Bi_n (n = 4) on bare rutile-phase TiO2(110), best structure from the search, no reaction with the substrate
functional: r2SCAN+rVV10
remark: this method missed its lab check; depends on the slab's thickness
E_b/n relative to isolated adatoms (positive = attractive): 1.27 eV
dissociation energy for loss of one atom as an isolated adatom: 1.62 eV
mean adsorption energy per atom relative to free atoms (positive = exothermic): 2.21 eV
energy to split into supported clusters of 2 and 2 atoms: 2.17 eV

H-terminated Si(110) (apart from the reaction site), gain peak (mostly the antisymmetric B-H stretch of BH2 bonded to two Ge) in the infrared difference spectrum (after less before, reacting groups only, field normal to the surface, 20 cm-1 line width) of the step B2H6(g) → BH3* + BH3(g) (at two bonded surface atoms (bare Ge and bare Ge)), computational cell 1.3 nm² in area
functional: r2SCAN+rVV10
remark: not checked against measurements; the product may have lower forms
IR intensity gain per cell, expressed as a single line of equal peak height: 1.4 km/mol

HfC [Fm-3m], Cl migration by the interstitial mechanism, at rest Cl takes a site of C and pushes that atom out, under 1 bar each of HCl and H2, as if the solution stayed dilute and no compound formed
functional: PBEsol + harmonic transition-state theory on rescaled r2SCAN geometries and vibrations
remark: not checked against measurements; a lower path may have been missed
log₁₀ of the permeability Φ (atoms m⁻¹ s⁻¹) at 100 °C: -122.8
log₁₀ of the permeability Φ (atoms m⁻¹ s⁻¹) at 400 °C: -60.5
log₁₀ of the permeability Φ (atoms m⁻¹ s⁻¹) at 800 °C: -31.5

2H-aluminum nitride, Mg_{Al}–Hf_{Al} complex, charge +1, spin 1/2, about Cs symmetry, nucleus: Al with 4 N at 1.89 to 1.90 Å, 2.85 Å from the atom with the most spin
functional: HSE
remark: the isotropic part lacks core polarization
principal ²⁷Al hyperfine coupling of smallest magnitude: 8.76 MHz
intermediate-magnitude principal value of the ²⁷Al hyperfine tensor: 8.76 MHz
largest-magnitude principal component of A(²⁷Al): 10.1 MHz

cubic yttria [Ia-3], Ti_{Y}, charge 0, spin 1/2, on the Y site with 6 O at a mean 2.28 Å, about S6 symmetry, nucleus: O with 1 Ti at 2.15 Å and 3 Y at 2.28 to 2.32 Å, 2.15 Å from the atom with the most spin, mean of 6 alike
functional: r2SCAN on HSE06 geometries
remark: in a test radical the isotropic part was over 25% off the all-electron value
isotropic ¹⁷O hyperfine constant A_iso: -0.48 MHz
A_dip(¹⁷O) (A∥ = A_iso + 2A_dip): -2.16 MHz

Ni(PF3)4 on Ni/Si-terminated NiSi(111) at an initial Ni adatom coverage of 7.8 × 10¹⁴ cm⁻², slab area 1.54 × 10⁻¹⁴ cm² per cell
functional: r2SCAN+rVV10//rev-vdW-DF2
remark: the same calculation in rev-vdW-DF2 missed its lab check on clean surfaces; an adsorbed state may be short-lived
adsorption energy ΔE_ads (exothermic negative): -1.04 eV

amorphous gallium zinc oxide with an atomic Ga:Zn ratio of 2:1, O atom (bonded to 3 Ga; 3.33 Å from the defect) at interstitial H (charge -1; as a hydroxyl; nearest metals Ga at 2.4 Å, Zn at 2.7 Å, Ga at 2.8 Å, Ga at 3.0 Å and Ga at 3.0 Å)
functional: LAK on r2SCAN geometries
remark: such values missed their lab check; a learned potential made the glass; metals trap two of the electrons
¹⁷O quadrupolar coupling constant C_Q: 4.64 MHz

InGaZnO4 (space group R3m) doped with 1.4×10²¹ cm⁻³ As on 11.1% of the In sites, Ga/Zn layer-ordered crystal, periodic neutral dopants on C_s sites, pristine r2SCAN cell, no SOC
functional: r²SCAN
remark: not checked against measurements; another form is close in energy, and other methods may prefer it
calculated average in-gap impurity band energy relative to the VBM: 0.82 eV
calculated in-gap impurity band minimum (energy above the VBM): 0.55 eV
calculated maximum energy of the in-gap impurity band (IB), referenced to E_v: 0.87 eV
electron filling of the in-gap dopant band: 100 %
As contribution to the impurity band in the band gap: 23 %
combined contribution of the sites adjacent to the As dopant to the in-gap defect band: 60 %

non-crystalline In–Ga–Zn oxide with [In]:[Ga]:[Zn] = 1:1:2, Ga atom (neighbours O at 1.83, 1.84 and 1.84 Å; H at 1.63 Å; nearest metal Zn at 3.10 Å; 1.63 Å from the defect) at an O vacancy holding one H (charge +1; as H on metal; the missing O was bonded to 2 Ga and 1 Zn; nearest metals Ga at 1.8 Å, Zn at 2.2 Å, Ga at 2.9 Å, Zn at 3.1 Å and Zn at 3.2 Å)
functional: r²SCAN
remark: not checked against measurements; a learned potential made the glass; includes a lasting rearrangement of the glass; without the cell's charged background, about 0.2 eV higher per unit of positive charge; with the core hole its sign may differ
initial-state ΔBE(Ga 1s) vs. the Ga mean in the defect-free film: 0.36 eV
change in the atom's initial-state Ga 1s binding energy on introducing the defect: 0.35 eV

Ga vacancy with added 3 H near the interface of pseudomorphic Al0.25Ga0.75N on GaN(0001), 4.2 Å into the Al0.25Ga0.75N from interface 1, the Ga face, (0001), of GaN against Al0.25Ga0.75N
functional: r²SCAN
remark: one site in one model; the defect moves or rebonds away from this site; not checked against measurements
binding energy (positive if bound) relative to 3 separate atoms of interstitial H 5.0 Å into the Al0.25Ga0.75N (Fermi level at the VBM of GaN): 6.46 eV

4H-silicon carbide [P63mc], Cl_{C}–Al_{Si} complex, 4H polytype, q = +1, S = 1/2, C(h)–Si(h) pair, ≈Cs point group
functional: r2SCAN on HSE06 geometries
summed spin population Σρ(Al): 0.00 electrons
summed spin population Σρ(C): 0.27 electrons
summed spin population Σρ(Cl): 0.02 electrons
summed spin population Σρ(Si): 0.71 electrons

interstitial H in amorphous In2O3 (in cells of 150 atoms), mean across sites
functional: HSE
remark: a learned potential made the glass; not checked against measurements; the RPA puts such levels lower in energy
charge transition level ε(+1/-1) below the CBM with the -1 state restricted to the hydride: -1.56 eV

H-terminated Si0.5Ge0.5(100)-(2×1) with one H per dimer atom, etch step (*Ge)2(*SiH)Ge• + CH3Cl(g) → (*Ge)2(*SiH)GeCl + CH3(g) (the dangling bond taking Cl from CH3Cl), simulation box with 1.22 nm² in-plane area
functional: r2SCAN+rVV10
remark: one random arrangement of the alloy
Ge-Cl distance at the transition state (a bond that the reaction forms): 2.43 Å
scissile Cl–C bond length in the transition structure: 2.14 Å
ν_imag(TS) (lower bound): 348 cm^-1

bilayer of a-ZrO2 on top of a-Al2O3, Zr atom (bonded to 6 O at 1.94 to 2.64 Å; 2.1 Å from the defect's centre; 4.6 Å into the amorphous ZrO2 from the interface) at an O vacancy (charge +1; spin moment 1 μB; 5.7 Å into the amorphous ZrO2 from the interface) in a stack
functional: r2SCAN ΔSCF on HSE06 geometries
remark: atoms' shifts narrowly missed their lab check; one small model of the interface; the mean of any spin-split line; includes a move of the unpaired electrons, which photoemission may not show
Zr 3d core-level shift relative to the same atom in the defect-free structure: -0.36 eV

gaseous BiPh3, name: triphenylbismuth
functional: G0W0@ωB97X-D3(BJ)//ωB97X-D3(BJ)
IE of occupied level 1, numbered from the top with degenerate levels merged: 8.3 eV

PtAl2 [Fm-3m], Bi on Al's site
functional: r²SCAN
remark: not checked against measurements
solution energy of Bi relative to bulk Bi and bulk Al: 2.00 eV